Calculated properties

formula	space group	case	method	remark	surface energy per unit area [J/m²]
(11-20) AlCuNi surface	P3m1	thickness t = 6.7 Å	GGA-PBE	-	1.45
Li2TiO3	Immm	(010) surface, 5.9 Å film	PBEsol+U	doubtful: it includes the strain energy of another functional's geometry	1.03